DFT results

1. MgBe2N2 (P-3m1): HSE06 calculated lowest direct band-gap energy E_dir 6.626 eV
2. Cd3SnSe4 (I-42m), (100) surface, film 9.4 angstroms in thickness: HSE06 calculated lowest direct band-gap energy E_dir 0.566 eV
3. SrO3 (Aea2), (100) surface, 17.6 Å film: HSE12 calculated lowest direct band-gap energy E_dir 5.056 eV
4. ordered PtSe1.5Te0.5 (Pm), 2D sheet, 1-layer: HSE12s calculated lowest direct band-gap energy E_dir 1.521 eV